crystal  symmetry  case  method  a [Å]  c [Å]  D_calc [g/cm^3]  avg. NN distance rNN [Å]  shortest Bi–neighbor distance in the first coordination shell [Å]  distance from Bi to its farthest first-shell neighbor [Å]
tetragonal BiPbPd  I4mm  +1.5% biaxial strain parallel to (001)  PBE+D3(BJ)  3.413  12.54  11.88  2.958  2.926  2.926